{"compound": "TlTaKrCl6", "space_group": "F-43m", "method": "hybrid DFT (HSE06)", "computed smallest direct band-gap energy E_g,dir [eV]": 3.91}
{"compound": "MnSbO4", "space_group": "P21/c", "method": "r2SCAN+U", "computed smallest direct band-gap energy E_g,dir [eV]": 1.34}
{"compound": "Bi2O2Se", "space_group": "I4/mmm", "method": "hybrid DFT (HSE06)", "computed smallest direct band-gap energy E_g,dir [eV]": 2.21}
{"compound": "NaBeAs", "space_group": "P63/mmc", "lab value": "density 3.16 g/cm³ (Ni2In type, directly measured density)", "method": "hybrid DFT (HSE06)", "computed smallest direct band-gap energy E_g,dir [eV]": 2.11, "density ρ [g cm⁻³]": 3.16, "E_hull (compound itself excluded from the hull) [meV per atom]": -121}
{"compound": "RbTe", "space_group": "#55", "method": "hybrid DFT (HSE06)", "computed smallest direct band-gap energy E_g,dir [eV]": 1.74}
{"compound": "Zn(OH)2", "space_group": "Cm", "method": "hybrid DFT (HSE06)", "computed smallest direct band-gap energy E_g,dir [eV]": 4.17}
{"compound": "YAgSe₂", "space_group": "#164", "lab value": "YAgSe2 (orthorhombic, AgErSe2 type, P212121): density 5.79 g/cm³ (X-ray density)", "method": "HSEsol", "computed smallest direct band-gap energy E_g,dir [eV]": 2.20, "density ρ [g cm⁻³]": 6.33, "E_hull (compound itself excluded from the hull) [meV per atom]": 30}
{"compound": "LuAlO₃ (LuAP)", "space_group": "#15", "lab value": "LuAlO3 (Pnma): density 8.4 g/cm³ (298 K, Ce-activated)", "method": "hybrid DFT (HSE06)", "computed smallest direct band-gap energy E_g,dir [eV]": 6.03, "density ρ [g cm⁻³]": 6.75, "E_hull (compound itself excluded from the hull) [meV per atom]": 54}
{"compound": "FeAsO4", "space_group": "P21/c", "method": "r2SCAN+U", "computed smallest direct band-gap energy E_g,dir [eV]": 2.21}
{"compound": "AuPSe₄", "space_group": "#132", "method": "hybrid DFT (HSE06)", "computed smallest direct band-gap energy E_g,dir [eV]": 1.81}
{"compound": "CaBe(OH)4", "space_group": "Cc", "method": "DFT (r2SCAN)", "computed smallest direct band-gap energy E_g,dir [eV]": 5.28}
{"compound": "MgOsSi", "space_group": "Fdd2", "method": "DFT (r2SCAN)", "computed smallest direct band-gap energy E_g,dir [eV]": 1.04}
{"compound": "Ba₃BeS₄", "space_group": "#217", "method": "hybrid DFT (HSE06)", "computed smallest direct band-gap energy E_g,dir [eV]": 3.22}
{"compound": "MgBe₂P₂", "space_group": "#164", "method": "hybrid DFT (HSE06)", "computed smallest direct band-gap energy E_g,dir [eV]": 3.53, "density ρ [g cm⁻³]": 2.44, "E_hull (compound itself excluded from the hull) [meV per atom]": -87}
{"compound": "Sr₂CoTaO₆", "space_group": "#225", "method": "r2SCAN+U", "computed smallest direct band-gap energy E_g,dir [eV]": 2.59}
{"compound": "Rb2KCuCl6", "space_group": "P21/c", "method": "r2SCAN+rVV10", "computed smallest direct band-gap energy E_g,dir [eV]": 1.03}
{"compound": "Sr6WMoO12", "space_group": "R-3", "method": "hybrid DFT (HSE06)", "computed smallest direct band-gap energy E_g,dir [eV]": 4.12}
{"compound": "w-aluminum nitride", "lab value": "band gap 6.2 eV (wurtzite, 298 K), density 3.25 g/cm³ (wurtzite, 300 K)", "method": "r2SCANh", "computed smallest direct band-gap energy E_g,dir [eV]": 5.67, "density ρ [g cm⁻³]": 3.29, "E_hull (compound itself excluded from the hull) [meV per atom]": -1649}
{"compound": "FeSe (iron selenide)", "space_group": "#129", "method": "hybrid DFT (HSE06)", "computed smallest direct band-gap energy E_g,dir [eV]": 1.65}
{"compound": "Na₃SnIrO₅", "space_group": "#12", "method": "hybrid DFT (HSE06)", "computed smallest direct band-gap energy E_g,dir [eV]": 2.75}
{"compound": "RbSr(CO₃)F", "space_group": "#187", "method": "hybrid DFT (HSE06)", "computed smallest direct band-gap energy E_g,dir [eV]": 5.88, "density ρ [g cm⁻³]": 3.55, "E_hull (compound itself excluded from the hull) [meV per atom]": -18}
{"compound": "HfSnS₃", "space_group": "#62", "method": "hybrid DFT (HSE06)", "computed smallest direct band-gap energy E_g,dir [eV]": 1.83}
{"compound": "CoSb₃ (cobalt triantimonide)", "space_group": "#204", "lab value": "band gap 0.2 eV (skutterudite, approximate value)", "method": "DFT-PBE", "computed smallest direct band-gap energy E_g,dir [eV]": 0.16}
{"compound": "CsCdSb", "space_group": "#187", "method": "HSEsol", "computed smallest direct band-gap energy E_g,dir [eV]": 0.77, "density ρ [g cm⁻³]": 5.18, "E_hull (compound itself excluded from the hull) [meV per atom]": 19}
{"compound": "PbHfO₄", "space_group": "#88", "method": "HSE06+D3", "computed smallest direct band-gap energy E_g,dir [eV]": 3.19, "density ρ [g cm⁻³]": 10.68, "E_hull (compound itself excluded from the hull) [meV per atom]": 45}
{"compound": "MnPdAc₂O₆", "space_group": "#148", "method": "r2SCAN+U", "computed smallest direct band-gap energy E_g,dir [eV]": 0.80}
{"compound": "KLuO2", "space_group": "R-3m", "method": "hybrid DFT (HSE06)", "computed smallest direct band-gap energy E_g,dir [eV]": 5.38, "density ρ [g cm⁻³]": 6.65, "E_hull (compound itself excluded from the hull) [meV per atom]": -158}
{"compound": "Tl₂SrSnTe₄", "space_group": "#121", "method": "hybrid DFT (HSE06)", "computed smallest direct band-gap energy E_g,dir [eV]": 1.23, "density ρ [g cm⁻³]": 6.58}
{"compound": "ThV₂O₇", "space_group": "#139", "method": "DFT (r2SCAN)", "computed smallest direct band-gap energy E_g,dir [eV]": 1.45}
{"compound": "K2SnCl6", "space_group": "P21/c", "method": "hybrid DFT (HSE06)", "computed smallest direct band-gap energy E_g,dir [eV]": 4.13}
{"compound": "BaDy₂NiO₅", "space_group": "#71", "method": "r2SCAN+U", "remark": "4f levels left out", "computed smallest direct band-gap energy E_g,dir [eV]": 3.13}
{"compound": "Lu₄V₃TcO₁₄", "space_group": "#166", "method": "r2SCAN+U", "computed smallest direct band-gap energy E_g,dir [eV]": 1.15}